Simulation summary

Compound, System, Functional, Si-O-Si angle [degrees]
diamond cubic Si, "complex formed by a substitutional As impurity and an O interstitial, charge +1, Cs symmetry, atom: the defect's O, with 2 Si as neighbours", DFT (r2SCAN), 161